Calculated properties

outward diffusion of H at the TiN(100) surface, 7 H adatoms per cell (9.8 nm⁻²), the most weakly bound one resurfacing from its preferred site at most 2.15 Å deep to its preferred surface site while the rest remain adsorbed by rev-vdW-DF2 (remark: not checked against measurements; metastable, as a structure with two adatoms bonded lies lower; the saddle leads to a state with another adatom moved; not the effective barrier, as the route passes a lower minimum that would trap the atom) -> E<sub>TS</sub> − E<sub>IS</sub> without zero-point energy 0.76 eV
amorphous GeSe, reaction Ge-Ge + H2 → Ge-H + H-Ge of one molecule with one Ge-Ge bond, at one 2.65 Å bond picked for a low transition state, with the attacked Ge bonded to 2 Se and 2 Ge, and the leaving Ge to 2 Se and 2 Ge at angles of 92°, 114° and 116° to the bond by PBE0-D3(BJ) on r²SCAN+rVV10 geometries (remark: barely checked against measurements; a learned potential made the glass; probably about 0.2 eV too low, to judge by coupled cluster on molecules) -> transition state energy E<sub>TS</sub> (referenced to the free gas and pristine glass) 1.09 eV, activation barrier ΔE‡ referenced to the molecule's most stable precursor state at the bond 0.96 eV
HfZrO4 in Pc, C on O's site next to Si on Hf's site, polar orthorhombic phase, Hf and Zr in alternate (001) planes, charge -1, spin 1/2, on the O site with 2 Hf and 2 Zr at a mean 2.19 Å, about C1 symmetry, nucleus: C with 1 Si at 1.87 Å, 2 Zr at 2.33 to 2.44 Å and 1 Hf at 2.35 Å, part of the defect and with the most spin by r²SCAN on HSE06 geometries (remark: this charge is never the stable one) -> atomic spin population (Voronoi partitioning) 0.699 electrons
cubic indium(III) oxide, substitutional N impurity at the O site paired with a substitutional N impurity at the O site, charge +1, C2 symmetry, local vibrational mode: the only one, mainly a stretch of N-N by r2SCAN meta-GGA (remark: its lab check passed, but had no case like this) -> harmonic wavenumber 997 cm-1, vibrational frequency in the harmonic approximation with both defect N atoms labeled as ¹⁵N rather than ¹⁴N 963 cm-1
the gas-phase abstraction RhH(PF3)4 + OH → Rh(PF3)4 + H2O by r²SCAN-D4 on a saddle from the learned potential OrbMol-v2 (remark: not checked against measurements; DFT didn't confirm this saddle) -> electronic energy of the doublet transition state relative to the separated reactants -0.4 kJ/mol
zircon-type ZrSiO<sub>4</sub>, substitutional P impurity at the Si site paired with a substitutional P impurity at the Si site, charge 0, Cs symmetry, atom: the defect's P with the shorter distance to its nearest O, with 4 O as neighbours by r2SCAN meta-GGA (remark: the structure may be metastable in r2SCAN) -> largest eigenvalue of the on-site force-constant matrix (all other atoms held fixed) 72.6 eV/Å², on-site force constant along the intermediate principal axis (all other atoms fixed) 59.0 eV/Å², minimum principal value of the onsite force-constant tensor Φ<sub>ii</sub> (all other atoms clamped) 53.9 eV/Å²
one tin atom incorporated substitutionally on the titanium sublattice 4.2 Å beneath the C49-TiSi<sub>2</sub>(021) surface terminated by silicon, a < c < b setting by rev-vdW-DF2 (remark: this method missed its lab check on pure metals; the real surface would probably be partly covered by its own adatoms) -> Sn-for-Ti substitution energy vs. α-Sn(s) and Ti(s) 5.64 eV
the reaction CH3NHCH2CH2N(CH3)CH3* → CH3N(CH3)CH2CH2NCH3* + H* on Al-terminated Ni2Al3(10-11) by harmonic transition-state theory on optB88-vdW//rev-vdW-DF2 (remark: the same calculation in rev-vdW-DF2 missed its lab check on barriers) -> log10 of the forward rate coefficient in s⁻¹ at 200 °C 8.4, log10 of the forward rate coefficient in s⁻¹ at 300 °C 9.2, log10 of the forward rate coefficient in s⁻¹ at 400 °C 9.8, log10 of the reverse rate coefficient in s⁻¹ per surface site at 300 °C, for unit coverages of the reacting species 0.3, log10 of the reaction probability per incident gas molecule at 300 °C 0.0